Simulation summary

Fm-3m RbH(110) on Cm InGa3N4(010) [wurtzite (11-20)] by r²SCAN+rVV10 → work of separation (WoS) 1.25 J m⁻², shortest film–substrate distance 1.62 Å, interface dipole barrier -3.12 eV
P-43m Cu3VSe4(110) on P63/m Si3N4(10-10) by r²SCAN+rVV10 → work of separation (WoS) 1.17 J m⁻², shortest film–substrate distance 2.01 Å, interface dipole barrier -1.13 eV
TiSe₂(0001)/Sb(0001) by r²SCAN+rVV10 → work of separation (WoS) 0.353 J m⁻², shortest film–substrate distance 3.25 Å, contact potential Vc 1.30 eV
Pt(111)/cubic CuI(110) by r²SCAN+rVV10 (remark: this method failed a lab check: work of separation) → work of separation (WoS) 1.30 J m⁻²